Crystal  Space group  Case  Functional  Remark  Result
Cs2BaPb2Te4  C2/m  +2.4% [001]/[010] shear strain  GW (G0W0 from HSE06)  -  computed band gap 1.68 eV
Ba3Sr5Ti8O24  P4/mmm  (110)-plane biaxial strain: +3%  PBEsol  doubtful: the cell may not be fully relaxed  volume 12.6 Å³/atom
AlB3As4  R3m  uniaxial strain ε = +3% along [1-100]  HSE06  -  lattice constant a 3.587 Å; lattice constant c 35.14 Å; density 4.650 g/cm³; mean distance to the nearest neighbour 2.110 Å; shortest distance from As to its first shell of neighbours 2.068 Å; longest distance from As to its first shell of neighbours 2.319 Å
SnPtS3Se  Pm  -  rev-vdW-DF2  -  electron effective mass 0.58 m_e